Computed values

When an N dangling bond (backed by two Si) near the interface of nitrided SiO2 on Si0.75Ge0.25(110) strained to Si (0.3 Å into the amorphous SiO2 from interface 2, total charge 0, reaction: N• + H2 → N-H + H) is calculated with r2SCAN + transition-state theory with a kT/h prefactor (remark: one path at one site in one model; the released atom ends up bonded, not free; the reactants have a lower arrangement; not checked against measurements), the log10 of the zero-point-corrected forward rate per second (at 125 °C) is 6.4 and the log10 of the zero-point-corrected forward rate per second (at 400 °C) is 9.3.
When interstitial H near the interface of SiO2 on Si(001) under 1.5% biaxial compression (8.3 Å into the Si from interface 1, bonded to 2 Si at charge +1, bonded to 1 Si at charge -1) is calculated with HISS (remark: one site in one model; the same calculation in HSE06 missed its lab check), the transition level above valence band of Si (+1/-1) is 0.94 eV.
When the etch step (*O)2SiF2 + HF(g) + NH3(g) → (*O)SiF3 + *OH + NH3(g) (HF breaking the Si-O back bond, with NH3 as the proton's relay) on a-SiO2 with F at an areal density of 4.1 × 10¹⁴ cm⁻² (at the Si that starts bonded to F at 1.56, F at 1.58, O at 1.60 and O at 1.61 Å, whose 1.61 Å bond breaks, 1.45 nm² cell) is calculated with HSE06-D3(BJ)//r2SCAN+rVV10 with a ωB97M-V cluster correction (remark: r2SCAN+rVV10 missed its lab check on barriers; a barrierless path may exist; a higher saddle may lie on the way; a lower adsorbed state, with the proton already passed, may exist; one patch of a glass that a learned potential made; one site of one small amorphous model; the saddle covers only a later part of the step; the surface is metastable, as it has a lower form), the activation barrier (from the adsorbed state) is 0.21 eV and the overall barrier (largest rise from any state to a later one, desorption included) is 0.79 eV.
When the reaction O-H* + MoO2Cl2 → O-MoO2Cl* + HCl at a full inhibitor layer of methanethiol (bound by MeSH + OH* → CH3S* + H2O; 4.5 per nm²) on a-Al2O3 with an OH site density of 7.2 sites/nm² (1.11 nm² cell, gas at 10 Pa) is calculated with transition-state theory on rev-vdW-DF2//r2SCAN+rVV10 (remark: not checked against measurements; one patch of a glass that a learned potential made; the slab has a lower form; with estimated vibrations), the log10 of the net rate per site in s⁻¹, ignoring competing reactions (250 °C) is -5.5, the log10 of the net rate per site in s⁻¹, ignoring competing reactions (400 °C) is -4.3 and the log10 of the net rate per site in s⁻¹, ignoring competing reactions (550 °C) is -3.6.
We ran ωB97M-V//ωB97X-D3(BJ) on the gas-phase EI fragmentation Si(CF3)F + e⁻ → [Si(CF3)]⁺ (rearrangement ion) + F + 2e⁻ (remark: not checked against measurements) and found that its thermochemical threshold energy at 0 K is 12.70 eV.
When La1 Rh1 Sn1 in P-62m, hexagonal (r2SCAN structure) is calculated with r2SCAN + SOC + Boltzmann transport with a constant mean free path (remark: the same calculation in r2SCAN missed its lab check), the ordinary weak-field Hall coefficient at 295 K (negative if electron-like) (field along a) is -0.291 ×10⁻¹⁰ m³/C, the ordinary weak-field Hall coefficient at 295 K (negative if electron-like) (field along c) is 5.05 ×10⁻¹⁰ m³/C and the ordinary weak-field Hall coefficient at 295 K (negative if electron-like) (averaged over directions) is 1.49 ×10⁻¹⁰ m³/C.
When an O atom (bonded to 2 In and 2 Zn; 2.90 Å from the defect) at interstitial H (charge -1; as H on metal; nearest metals Zn at 1.6 Å, Zn at 1.7 Å, Zn at 2.9 Å, Ga at 3.2 Å and In at 3.5 Å) in a-In–Ga–Zn–O with cation ratio In:Ga:Zn = 1:1:4 is calculated with DFT (r2SCAN) (remark: not checked against measurements; a learned potential made the glass; usually not the lowest form at this charge; includes a lasting rearrangement of the glass; without the cell's charged background, about 0.2 eV higher per unit of positive charge; with the core hole its sign may differ), the initial-state O 1s binding-energy shift (relative to its element's mean in the defect-free film) is -0.33 eV and the initial-state O 1s binding-energy shift (relative to the same atom without the defect) is -0.25 eV.
When the reaction O-H* + O-Zr(NMe2)3* → (O)2Zr(NMe2)2* + HNMe2 (later ligand exchange; following O-H* + Zr(NMe2)4 → O-Zr(NMe2)3* + HNMe2; the grafted Zr is bonded to two O of the surface) on m-ZrO2(-111) surface hydroxylated with 4.5 bridge-bonded OH per nm² (1.33 nm² cell) is calculated with HSE06-D3(BJ)//r2SCAN+rVV10 (remark: r2SCAN+rVV10 missed its lab check on barriers), the activation barrier is 1.26 eV and the reverse barrier (from the adsorbed products) is 0.61 eV.
We ran DD-PBE0 on HSE06 geometries on a V(Ga) center in monoclinic gallium sesquioxide (charge +2, spin 3/2, on the Ga site with 4 O at a mean 1.84 Å, about C1 symmetry, nucleus: O with 1 O at 1.31 Å, 6.47 Å from the atom with the most spin) (remark: a lower, rearranged state exists; the state is in doubt; the ground state is unsure) and found that its isotropic ¹⁷O hyperfine coupling a is -18.5 MHz, its axial ¹⁷O hyperfine coupling b (A∥ = a + 2b) is -35.6 MHz, its quadrupole coupling eQVzz/h of ¹⁷O is 16.7 MHz and its net spin on the atom (in its Voronoi cell) is 0.630 electrons.
We ran HSE06 on r2SCAN geometries on an O atom (bonded to 1 In and 2 Ga; 3.27 Å from the defect) at an O vacancy (charge 0; the missing O was bonded to 2 Ga and 1 Zn; nearest metals Zn at 1.6 Å, Ga at 1.6 Å, Ga at 1.6 Å, Ga at 3.1 Å and Ga at 3.3 Å) in a-In–Ga–Zn–O with cation ratio In:Ga:Zn = 1:2:1 (remark: such values missed their lab check; a learned potential made the glass) and found that its quadrupole coupling C_Q of ¹⁷O is 4.48 MHz.
When the gas-phase dissociative ionization e⁻ + ZnMe(nBu) → ZnMe⁺ + nBu + 2 e⁻ is calculated with CCSD(T)//ωB97X-D3(BJ) (remark: not checked against measurements), the thermochemical threshold energy at 0 K is 10.32 eV.
When a Zn atom (bonded to 4 O at 1.92 to 2.08 Å) in amorphous In-Ga-Zn oxide (In:Ga:Zn = 5:1:6) (defect-free, quenched sample 2) is calculated with DFT (r2SCAN) (remark: such values missed their lab check; a learned potential made the glass), the quadrupole coupling C_Q of ⁶⁷Zn is -22.4 MHz and the field-gradient asymmetry η is 0.42.
We ran RPBE//rev-vdW-DF2 on NH2NH adsorbed on Ru(0001) precovered with 1.9 (Cp) per nm² (1.59 nm² cell) (remark: the same calculation in rev-vdW-DF2 missed its lab check on clean surfaces) and found that its formation energy (against NH3(g) and H2(g)) is 1.56 eV.
We ran rev-vdW-DF2 on the band of the bend of GeH bonded to Ge and two Si (2 modes per cell) at the reacting site after the step Si2H6(g) → Si2H5* + H* (at two bonded surface atoms (bare Ge and bare Ge)) on Si(110) slab with H atoms on the remaining surface sites (1.3 nm² cell) (remark: the product may have lower forms) and found that its harmonic wavenumber (intensity-weighted mean) is 556 cm-1.
We ran LAK on r2SCAN geometries on an O atom (of a hydroxyl; neighbours Zn at 2.04 Å (which has 4 O), Zn at 2.09 Å (5 O), In at 2.15 Å (6 O); H at 0.987 Å; 0.99 Å from the defect) at interstitial H (charge +1; as a hydroxyl; nearest metals Zn at 2.4 Å, Zn at 2.5 Å, Zn at 2.6 Å, In at 2.7 Å and Zn at 2.9 Å) in amorphous InGaZnO4 (remark: such values missed their lab check; a learned potential made the glass; includes a lasting rearrangement of the glass) and found that its quadrupole coupling C_Q of ¹⁷O is -5.41 MHz and its field-gradient asymmetry η is 0.56.
When the gas-phase reaction CH2CHCHCCCH2 → CH2CHCCCCH2 + H is calculated with ωB97M(2)//PBE0-D3(BJ), the reaction enthalpy at 298 K is 372.7 kJ/mol.
When an O atom (neighbours In at 2.06 Å (which has 4 O), In at 2.21 Å (4 O), In at 2.24 Å (5 O); 2.84 Å from the defect) at an O vacancy (charge 0; the missing O was bonded to 3 In; nearest metals In at 1.7 Å, In at 2.0 Å, In at 2.6 Å, In at 3.8 Å and In at 3.8 Å) in amorphous In2O3 (1 eV broadening, energy scale calibrated to ZnO's measured peak) is calculated with r2SCAN with half a core hole (remark: such values missed their lab check; a learned potential made the glass; it may ionize in a larger cell), the peak energy of the O K-edge absorption (5th of 5 peaks) is 546.5 eV.
When r-TiO2 (rutile phase) ((110) film at +1% biaxial strain, space group Imma) is calculated with r2SCAN+rVV10 (remark: not checked against measurements; its symmetry isn't settled), the share of O in the valence band edge is 0.98 and the share of Ti in the conduction band edge is 0.96.
We ran DFT (r2SCAN) on Mg on Si's site in 4H-SiC in P63mc (on the quasi-cubic site of Si, net spin 1 μB at charge -1 and 0 μB at charge -2) (remark: from an extrapolated curve; such barriers missed their lab check, and real ones can be far lower) and found that its classical capture barrier from the configuration-coordinate curves (hole capture at charge -2) is 0.87 eV.
We ran RPBE//rev-vdW-DF2 on the cyclic adsorbate cyclo[CH2CH2CH2CH2CHCH] on an Ir(111) slab (remark: the same calculation in rev-vdW-DF2 missed its lab check) and found that its adsorption energy (negative if bound) is 0.11 eV and its formation energy (against CH4(g) and H2(g)) is 6.13 eV.
When an O atom (bonded to 3 In; 2.54 Å from the defect) at interstitial H (charge -1; as H on metal; nearest metals Ga at 1.8 Å, In at 2.0 Å, In at 2.7 Å, In at 3.0 Å and Ga at 3.0 Å) in amorphous In-Ga-Zn oxide (In:Ga:Zn = 2:2:1) is calculated with HSE06 on r2SCAN geometries (remark: such values missed their lab check; a learned potential made the glass; usually not the lowest form at this charge; the sign means little, as η is near 1), the quadrupole coupling C_Q of ¹⁷O is 4.14 MHz.
We ran ωB97M(2)//PBE0-D3(BJ) on the gas-phase reaction Ti(OMe)4 + SiH4 → TiH(OMe)3 + SiH3(OMe) (remark: not checked against measurements) and found that its reaction enthalpy at 298 K is 63.2 kJ/mol.
When gaseous V(SH)4⁻ (triplet, anion of: tetrakis(sulfanyl)vanadium) is calculated with ωB97X-D3(BJ), the V-S distance (center to ligand) is 2.313 Å, the smallest S-V-S angle is 101 degrees and the largest S-V-S angle is 114 degrees.
We ran PBEsol on HSE06 geometries on a Cu(Si) center in sinoite (disilicon dinitride oxide) (charge 0, spin 3/2, about C1 symmetry) and found that its net spin on all the Cu atoms is 0.89 electrons, its net spin on all the N atoms is 1.68 electrons, its net spin on all the O atoms is 0.34 electrons and its net spin on all the Si atoms is 0.09 electrons.